Compound  Symmetry  Case  Functional  Cross-section σ at the first nitrogen K-edge NEXAFS peak with a full 1s hole [Mb]
NbMnN  P4/nmm  element: N, hole: whole  r2SCAN, with a whole hole  1.643